Simulation summary

We ran RPBE//rev-vdW-DF2 on CH2CH2I(ads) → CH2CHI(ads) + H(ads) on the Ir(111) surface (remark: not checked against measurements) and found that its energy change of the surface reaction, each species adsorbed on its own is 0.19 eV.

We ran r2SCAN on Ga2O3 (C2/m) (β-Ga2O3 structure, b < c < a, β = 104°, (100)[00-1] shear, other stress components relaxed) and found that its ΔV/V_0 at shear strain γ = 21% is 1.1 % and its ΔV/V_0 at shear strain γ = 21.9% is 1.5 %.

When AlI2(ads) → AlI(ads) + I(ads) on the Mo(321) surface is calculated with harmonic transition-state theory on rev-vdW-DF2 (remark: this method missed its lab check on barriers; no saddle, as the path falls straight to the products), the log10 k_b (s⁻¹ per site, unit coverages) at 300 °C is -2.4.

We ran HSE06 on a pair made of interstitial H and a Zr vacancy in zircon-type ZrSiO4 (most stable geometry for each charge state) (remark: not checked against measurements) and found that its CTL (-1/-3) referenced to the valence band edge, cell volume changed hydrostatically by -1.5% is 1.918 eV, its CTL (-1/-3) referenced to the valence band edge, cell volume changed hydrostatically by +1.5% is 1.817 eV, its (-1/-3) charge transition level above the VBM at -2% biaxial strain in the (001) plane is 1.950 eV, its (-1/-3) charge transition level above the VBM at +2% biaxial strain in the (001) plane is 1.809 eV, its ε(-1/-3) − E_VBM for the lowest-energy orientation under [100] uniaxial stress at -1% strain is 1.908 eV and its ε(-1/-3) − E_VBM for the lowest-energy orientation under [100] uniaxial stress at +1% strain is 1.873 eV.

We ran transition-state theory on CCSD(T)//PBE0-D3(BJ) on the gas-phase reaction SiMe3(NEtMe) → SiHMe3 + MeN=CHMe (remark: not checked against measurements) and found that its log10 of the high-pressure-limit unimolecular rate constant k∞ in s⁻¹ at 200 °C is -23.1, its log10 of the high-pressure-limit unimolecular rate constant k∞ in s⁻¹ at 300 °C is -16.7 and its log10 of the high-pressure-limit unimolecular rate constant k∞ in s⁻¹ at 400 °C is -12.3.

When a pair made of an O vacancy and a Ga atom occupying a Ge lattice site in rutile GeO2 (charge +1, atom: O with 2 Ge at 1.79 to 1.99 Å and 1 Ga at 1.88 Å, 1.9 Å from the defect) is calculated with PBEsol ΔSCF on r2SCAN geometries (remark: such values missed their lab check), the O 1s BE shift vs. pristine crystal is 0.52 eV.

We ran HSE06 (relaxed in HSE06) on interstitial O in amorphous Ga-Zn-O with an Ga/Zn atomic ratio of 5/1 (at a site where it rests at charge 0 as a peroxide ion, with O bonded to Ga at 1.90 Å, Ga at 2.23 Å, Zn at 2.36 Å, and O bonded to Ga at 1.96 Å, Ga at 2.08 Å) (remark: a learned potential made the glass; not checked against measurements, and a related check on crystals missed; one site in one model) and found that its E_c − ε(0/-) is 1.47 eV, its E_c − ε(-/2-) is 2.19 eV, its ε(0/2-) − E_v is 1.83 eV, its ε(0/-) − E_v is 2.19 eV and its ε(-/2-) − E_v is 1.47 eV.

We ran ωB97X-D3(BJ) on gaseous SiEt2Cl2⁺ (doublet, cation of: dichlorodiethylsilane) and found that its angle between two Si–Cl bonds is 114 deg.

When an O atom (bonded to 1 In, 1 Ga and 2 Zn; to 1 In, 1 Ga and 1 Zn without the defect; 3.15 Å from the defect) at an O vacancy (charge 0; the missing O was bonded to 2 In, 1 Ga and 1 Zn; nearest metals Zn at 1.5 Å, In at 1.9 Å, Ga at 2.5 Å, In at 2.6 Å and Zn at 3.1 Å) in amorphous In-Ga-Zn-O (In:Ga:Zn = 2:1:2) is calculated with LAK on r2SCAN geometries (remark: such values missed their lab check; a learned potential made the glass), the ¹⁷O quadrupole coupling C_Q (eQV_zz/h) is 3.14 MHz.

When one H2 molecule in H-containing amorphous SiBCN (8 at.% H, simulated as Si28B24N54C8H10) (static, min.-energy site, 1 cell, d(center–nearest atom) = 2.39 Å in pristine glass, min. contact d(H···H) = 2.31 Å) is calculated with r2SCAN+rVV10 (remark: the glass is a bond-switching model; for the intact gas, which may also react with the glass), the harmonic wavenumber ν̃ of the highest-frequency guest mode in a rigid glass matrix is 4300 cm⁻¹, the 2nd highest harmonic frequency from the guest-only partial Hessian is 390 cm⁻¹, the 3rd highest guest harmonic frequency in the frozen-host approximation is 340 cm⁻¹, the 4th highest harmonic frequency of the guest (host atoms fixed) is 210 cm⁻¹, the 5th highest harmonic frequency of the guest (host atoms fixed) is 170 cm⁻¹ and the 6th highest harmonic frequency of the guest (host atoms fixed) is 130 cm⁻¹.

We ran RPBE ΔSCF on r2SCAN+rVV10 geometries on a Ru atom (in C7H9Ru; bonded to 5 C, and to O and 4 Ru of the surface) of the adsorbed product of the step Ru(EtCp)2 → Ru(EtCp)* + EtCp* on Ru(0001), with a quarter layer of O in hcp hollows (2×2) (coverage 0.99 per nm²) (remark: its lab check passed, but had no case like this; the product may have lower forms; less sure for a transition metal in a compound) and found that its Ru 3d5/2 binding energy (referenced to the Fermi level, calibrated to one measured line) is 279.92 eV and its ΔE_B(Ru 3d5/2) relative to the substrate line is -0.07 eV.

When an isolated pair of neutral Ga and Os atoms (lowest electronic state found, classical scattering by the repulsive part of the potential, by centre-of-mass energy) is calculated with scalar-relativistic CCSD(T) (remark: not checked against measurements; less sure, as one determinant describes the pair poorly), the diffusion cross section at 100 eV is 4.54 Å².

When the reaction Ti(cyclo[CCHCHCHCH])(CH3)2(Cp)* → Ti(CH3)2(Cp)* + cyclo[CCHCHCHCH]* on N/Ti-terminated TiN(100) is calculated with r2SCAN+rVV10//rev-vdW-DF2 (remark: the same calculation in rev-vdW-DF2 missed its lab check; only an estimate, as no saddle converged), the activation energy from the adsorbed reactant is 0.68 eV.

We ran CCSD(T)//ωB97X-D3(BJ) on the gas-phase dissociation AlH(OtBu) → AlH + OtBu (remark: not checked against measurements) and found that its dissociation energy at 0 K is 3.54 eV.

We ran ωB97X-D3(BJ) on gaseous ScHCl2⁺ (doublet, rearranged, cation of: dichlorohydridoscandium) and found that its Sc partial atomic charge (Hirshfeld) is 0.85 e, its H partial atomic charge (Hirshfeld) is 0.20 e, its least positive chlorine partial atomic charge (Hirshfeld) is -0.19 e, its max. Hirshfeld charge on one Cl atom is 0.14 e, its Hirshfeld spin on Sc is 0.98 and its Hirshfeld spin on H is 0.00.

When H diffusion into the Sc-terminated ScSi(010) surface (axes c < a < b, 1.7 H atoms/nm², from its most stable site up to 2.15 Å deep to that 2.15 to 4.3 Å deep) is calculated with RPBE on rescaled rev-vdW-DF2 geometries (remark: not checked against measurements; run without spin, though it may be magnetic), the overall ΔE‡ (no ZPE correction) is 0.26 eV.

We ran BEEF-vdW on rescaled rev-vdW-DF2 geometries on S_Pd in the outermost atomic layer of Pd(111) (remark: the same calculation in rev-vdW-DF2 missed its lab check on pure metals) and found that its energy to replace one palladium atom with sulfur, using gaseous H2S minus H2 as the source and solid palladium as the sink is -0.80 eV and its E_seg (vs. equivalent site 4.5 Å deep, negative when this site is preferred) is -0.90 eV.

We ran HSE06 ΔSCF on r2SCAN+rVV10 geometries on a Hf atom (in C12H27HfO3; bonded to 3 O, and to 2 O of the surface) of the adsorbed product of the step O-H* + Hf(OtBu)4 → O-Hf(OtBu)3* + tBuOH on hydroxylated m-HfO2(-111) slab with 2.3 singly coordinated and 2.3 bridge-bonded OH groups per nm² of surface (surface coverage 0.76 nm⁻²) (remark: not checked against measurements; the product may have lower forms; less sure for a transition metal in a compound) and found that its core-level Hf 4f7/2 binding-energy shift (relative to Hf bonded to 4 O in gaseous Hf(OtBu)4) is 0.29 eV.

We ran r2SCAN on a La atom occupying a Ga lattice site in GaAs (charge-neutral defect, La displaced from the lattice site after relaxation) and found that its La displacement from the ideal lattice site is 0.95 Å.

We ran r2SCAN+rVV10 on EtSH adsorbed on bare Cu(100) (coverage 0.99 per nm², intact) and found that its shortest S_ads–Cu_surf bond distance is 2.27 Å, its largest change in S-C bond length on adsorption is 0.012 Å and its largest change in S-H bond length on adsorption is 0.010 Å.

When the reaction Si-O + HF → Si-F + H-O of one molecule with one Si-O bond in amorphous SiOCN with 11% H (modelled as Si40O40N18C10H14) (at one 1.66 Å bond picked as typical, with the attacked Si bonded to 2 O, 1 N and 1 C, and the leaving O to 2 Si at an angle of 120° to the bond) is calculated with r2SCAN+rVV10 (remark: barely checked against measurements; the glass is a bond-switching model; probably about 0.2 eV too low, to judge by coupled cluster on molecules; the attacked bond doesn't fully break), the E_TS (vs. free gas + empty glass) is 1.21 eV and the reaction barrier measured from the molecule's most stable state beside the bond is 1.74 eV.

We ran RPBE//rev-vdW-DF2 on the decomposition of chemisorbed or physisorbed SiClI2 to surface-bound SiI2 and Cl on Ni/Si-terminated NiSi(111) and found that its activation energy from the adsorbed reactant is 0.21 eV.

When a pair made of interstitial H and a C atom occupying an O lattice site in bixbyite In2O3 (charge +1, atom: O with 1 C at 1.50 Å and 2 In at 2.19 to 2.21 Å, 1.5 Å from the defect) is calculated with r2SCAN, the ground-state Bader charge of O is -1.18 e and the change in O Bader charge relative to the perfect crystal is 0.11 e.

We ran a collision-limit estimate on PBE0-D3(BJ) on the gas-phase reaction [Y(OiPr)3]2 → 2 Y(OiPr)3 (remark: not checked against measurements) and found that its log10 of an upper bound on the high-pressure rate constant in s⁻¹ at 200 °C is -7.5, its log10 of an upper bound on the high-pressure rate constant in s⁻¹ at 300 °C is -2.1 and its log10 of an upper bound on the high-pressure rate constant in s⁻¹ at 400 °C is 1.7.

We ran r2SCAN+rVV10 on Ga(NMe2)3 adsorbed on hydroxylated wurtzite ZnO(10-10), with 3.0 terminal OH, 3.0 bridging OH and 3.0 H2O per nm² (molecular adsorption, coverage 0.75 nm⁻²) (remark: not checked against measurements; counts from the monomer, though the vapour can be largely dimers; at best metastable, as a reacted form is lower in r2SCAN+rVV10; a bond of the surface opens) and found that its ΔE_ads (negative means binding) is -1.72 eV.

When the reaction SiHN(CH3)2* → SiN(CH3)2* + H* on Si-terminated NiSi2(111) is calculated with rev-vdW-DF2 (remark: this method missed its lab check), the activation energy from the adsorbed reactant is 0.49 eV.

When SnNi2Lu6 (Immm) (structure optimized with r2SCAN, axes chosen so that c > b > a) is calculated with r2SCAN + Boltzmann transport with a constant relaxation time (remark: this method missed its lab check on Hall coefficients for a constant mean free path), the ordinary R_H at 295 K (H ∥ a, low-field limit, negative if electron-like) is -2.52 ×10⁻¹⁰ m³/C, the ordinary R_H (B ∥ b, B → 0, 295 K) is 1.64 ×10⁻¹⁰ m³/C, the 295 K low-field ordinary Hall coefficient (B along c, electrons negative, holes positive) is 10.9 ×10⁻¹⁰ m³/C and the ordinary Hall effect (OHE) coefficient averaged over orientations at 295 K (weak field, negative for electrons) is 3.33 ×10⁻¹⁰ m³/C.

When one Au atom on free-standing pristine monolayer 1T-HfS2 (where it lands, in a periodic sheet of 48 atoms) is calculated with HSE06+rVV10 on r2SCAN+rVV10 geometries (remark: the spin state depends on the k-mesh), the highest occupied eigenvalue aligned to the electrostatic vacuum potential on the atom's side is -5.07 eV and the LUMO energy referenced to vacuum at the atom-bearing face is -4.77 eV.

We ran r2SCAN on an H atom (neighbours Zn at 1.67 Å (which has 3 O), In at 1.83 Å (4 O); nearest O at 2.32 and 2.72 Å) at an O vacancy holding one H (charge 0; as H on metal; the missing O was bonded to 3 In and 1 Zn; nearest metals Ga at 1.7 Å, In at 1.8 Å, In at 2.3 Å, Zn at 2.9 Å and In at 3.6 Å) in amorphous In-Ga-Zn-O (In:Ga:Zn = 2:1:1) (remark: a learned potential made the glass; this form is never the stable one in HSE06) and found that its s-channel spin population in the atom's projector augmented-wave sphere is 0.003 electrons.

We ran transition-state theory on rev-vdW-DF2//r2SCAN+rVV10 on the reaction N-H* + HfCl4 → N-HfCl3* + HCl (first ligand exchange) on Si(100)-(2×1), with one NH2 and one H on each dimer, and every NH2 on the same side of the row (1.18 nm² cell) (remark: r2SCAN+rVV10 missed its lab check on barriers; a higher saddle may lie on the way; the products lie above the transition state) and found that its log10 of the number of barrier crossings per second per free site from the gas at 1 Torr, 300 °C is 4.4, its log10 of the number of barrier crossings per second per free site from the gas at 1 Torr, 400 °C is 3.7, its base-10 logarithm of the rate constant (s⁻¹) at 100 °C, with the adsorbed state as the initial state is 0.7, its base-10 logarithm of the rate constant (s⁻¹) at 200 °C, with the adsorbed state as the initial state is 3.3, its base-10 logarithm of the rate constant (s⁻¹) at 300 °C, with the adsorbed state as the initial state is 5.0 and its base-10 logarithm of the rate constant (s⁻¹) at 400 °C, with the adsorbed state as the initial state is 6.1.

When the gas-phase dissociation SiMeI → SiMe + I is calculated with PBE0-D3(BJ)//ωB97X-D3(BJ) (remark: not checked against measurements), the dissociation energy at 0 K is 3.11 eV.

We ran HSE06 on r2SCAN+rVV10 geometries on a trilayer with MoS2 outer layers and a WS2 middle layer, arranged AbA CaC AcA starting from the lowest layer (sites labeled bottom to top, uppercase for anions and lowercase for cations, strained to the same lattice parameter) (remark: not checked against measurements) and found that its absolute Γ-point VBM position (referenced to the vacuum above) is -5.690 eV, its contribution of layer 1 from the bottom to the valence band maximum is 20 %, its contribution of layer 2 from the bottom to the valence band maximum is 65 %, its contribution of layer 3 from the bottom to the valence band maximum is 15 %, its CBM energy at the K point referenced to the top-surface vacuum level is -4.221 eV and its wavefunction weight on layer 1 from the bottom at the conduction band edge E_c is 0.00 %.